Computed values

ordered Cd₀.₅Hg₀.₅ClBr (P2₁/m), +1.6% [010] uniaxial strain / PBE+D3(BJ) / a-axis lattice constant: 6.784 Å / lattice constant b: 4.034 Å / length of lattice vector c: 12.45 Å / calculated density: 5.396 g cm⁻³ / nearest-neighbor distance averaged over all atoms: 2.663 Å / distance from cadmium to the closest atom in its first coordination shell: 2.648 Å
Cs2Pb2Cl3I3 (P-4m2), at 6 GPa / PBE / a-axis lattice constant: 5.634 Å / length of lattice vector c: 11.56 Å / calculated density: 5.281 g cm⁻³ / nearest-neighbor distance averaged over all atoms: 2.995 Å / distance from iodine to the closest atom in its first coordination shell: 2.894 Å / d_max from I to its first coordination shell: 3.123 Å
ordered Sn₀.₅Ge₀.₅Se₂ (I-4) / PBE / a-axis lattice constant: 6.191 Å / length of lattice vector c: 10.03 Å / calculated density: 4.383 g cm⁻³ / nearest-neighbor distance averaged over all atoms: 2.426 Å / distance from tin to the closest atom in its first coordination shell: 2.587 Å / d_max from Sn to its first coordination shell: 2.587 Å
BaNi₄In₁₂ (Im-3) / PBE / a-axis lattice constant: 9.682 Å
ordered Rb₁.₅K₁.₅AuO (P-4m2) / PBE / a-axis lattice constant: 5.480 Å / length of lattice vector c: 10.93 Å / calculated density: 4.044 g cm⁻³ / nearest-neighbor distance averaged over all atoms: 2.940 Å / distance from potassium to the closest atom in its first coordination shell: 2.647 Å / d_max from K to its first coordination shell: 2.740 Å
ordered Al₀.₅Ga₀.₅As (P1) / LDA / a-axis lattice constant: 3.973 Å / lattice constant b: 6.878 Å / length of lattice vector c: 7.653 Å / calculated density: 4.580 g cm⁻³ / nearest-neighbor distance averaged over all atoms: 2.436 Å
InGa₂AsSb₂ (I-4m2) / LDA / a-axis lattice constant: 4.276 Å / length of lattice vector c: 18.17 Å / calculated density: 5.724 g cm⁻³ / nearest-neighbor distance averaged over all atoms: 2.584 Å
AlB2-type NbB2 (P6/mmm) / PBEsol / a-axis lattice constant: 3.094 Å / length of lattice vector c: 3.289 Å / calculated density: 6.973 g cm⁻³ / nearest-neighbor distance averaged over all atoms: 2.000 Å [observed: a = 3.086, c = 3.318 Å (AlB2 type), density 6.97 g/cm³ (hexagonal)]
CuSeO4 (Cmcm), -1.5% uniaxial strain along [100] / PBEsol / a-axis lattice constant: 5.413 Å / lattice constant b: 8.096 Å / length of lattice vector c: 6.517 Å / calculated density: 4.803 g cm⁻³ / nearest-neighbor distance averaged over all atoms: 1.721 Å / distance from oxygen to the closest atom in its first coordination shell: 1.659 Å
MgSiO3 (Pmn21), at 2 GPa / r²SCAN / a-axis lattice constant: 2.918 Å / lattice constant b: 4.522 Å / calculated density: 2.634 g cm⁻³ / nearest-neighbor distance averaged over all atoms: 1.656 Å / average Mg-site bond length (3 nearest neighbors): 1.875 Å [observed: MgSiO3 (phase not stated) at ambient pressure: density 3.19 g/cm³ (monoclinic)]
TbFe₃NiC (P6/mmm) / PBE / a-axis lattice constant: 5.034 Å / length of lattice vector c: 6.775 Å
β1-trinickel silicide / PBE / a-axis lattice constant: 3.505 Å / calculated density: 7.870 g cm⁻³ / nearest-neighbor distance averaged over all atoms: 2.479 Å [observed: a = 3.5 Å (L1_2), density 7.91 g/cm³ (X-ray)]
MnFePt₂Ni₄ (C2/m), +1.5% [001] uniaxial strain / PBE / a-axis lattice constant: 8.978 Å / lattice constant b: 5.315 Å / length of lattice vector c: 5.292 Å / calculated density: 11.97 g cm⁻³ / nearest-neighbor distance averaged over all atoms: 2.608 Å / distance from iron to the closest atom in its first coordination shell: 2.608 Å
Fe₄Co₃Pt (Cmmm), -1% [010] uniaxial strain / PBE / a-axis lattice constant: 5.890 Å / lattice constant b: 11.49 Å / length of lattice vector c: 2.872 Å / calculated density: 10.17 g cm⁻³ / nearest-neighbor distance averaged over all atoms: 2.473 Å / distance from cobalt to the closest atom in its first coordination shell: 2.445 Å
AlTaN2O (C2/m), +1.6% biaxial strain in the (001) plane / PBEsol / a-axis lattice constant: 7.720 Å / lattice constant b: 8.018 Å / length of lattice vector c: 5.056 Å / calculated density: 6.938 g cm⁻³ / nearest-neighbor distance averaged over all atoms: 1.928 Å / distance from oxygen to the closest atom in its first coordination shell: 1.987 Å
PbSnO₂ (P4mm), +2% [001] uniaxial strain / PBE+D3(BJ) / a-axis lattice constant: 3.911 Å / length of lattice vector c: 4.955 Å / calculated density: 7.843 g cm⁻³ / nearest-neighbor distance averaged over all atoms: 2.256 Å / distance from tin to the closest atom in its first coordination shell: 2.222 Å / d_max from Sn to its first coordination shell: 2.222 Å
Rh3Si2 (P-3m1), +2% biaxial strain in the (0001) plane / r²SCAN / a-axis lattice constant: 4.047 Å / length of lattice vector c: 4.949 Å / calculated density: 8.632 g cm⁻³ / nearest-neighbor distance averaged over all atoms: 2.413 Å / distance from silicon to the closest atom in its first coordination shell: 2.384 Å / d_max from Si to its first coordination shell: 2.565 Å
BaSrZnO₃ (Imm2), pressurized to 3 GPa / PBEsol / a-axis lattice constant: 3.555 Å / lattice constant b: 4.102 Å / length of lattice vector c: 12.92 Å / calculated density: 5.963 g cm⁻³ / nearest-neighbor distance averaged over all atoms: 2.183 Å / average Zn-site bond length (4 nearest neighbors): 2.020 Å
LaAgTi₂O₆ (P4/mmm), biaxial ε_∥ = +2.4%, (001) plane / PBE / a-axis lattice constant: 3.985 Å / length of lattice vector c: 7.755 Å / calculated density: 5.912 g cm⁻³ / nearest-neighbor distance averaged over all atoms: 2.116 Å / distance from silver to the closest atom in its first coordination shell: 2.818 Å / d_max from Ag to its first coordination shell: 2.898 Å
Ti2MnNb6O21 (Cm) / PBE+U / a-axis lattice constant: 20.56 Å / lattice constant b: 3.852 Å / length of lattice vector c: 12.11 Å / lattice angle β of the conventional cell: 120.3 deg
In₃CuSn (Cm) / PBEsol / a-axis lattice constant: 5.984 Å / lattice constant b: 3.302 Å / length of lattice vector c: 11.79 Å / calculated density: 7.692 g cm⁻³ / nearest-neighbor distance averaged over all atoms: 2.877 Å / lattice angle β of the conventional cell: 102.6 deg
ordered Hf₀.₅Zr₁.₅CN (Cm), biaxial ε_∥ = -3%, (001) plane / LDA / a-axis lattice constant: 10.40 Å / lattice constant b: 3.136 Å / length of lattice vector c: 5.695 Å / calculated density: 9.165 g cm⁻³ / nearest-neighbor distance averaged over all atoms: 2.223 Å / distance from carbon to the closest atom in its first coordination shell: 2.211 Å
Li₂MnP₂O₈ (C2/c) / PBE+U / a-axis lattice constant: 9.386 Å / lattice constant b: 8.015 Å / length of lattice vector c: 9.175 Å / lattice angle β of the conventional cell: 118.3 deg
Nd2Pt3Ni4In16 (Cmmm) / PBE / a-axis lattice constant: 12.17 Å / lattice constant b: 20.23 Å / length of lattice vector c: 4.420 Å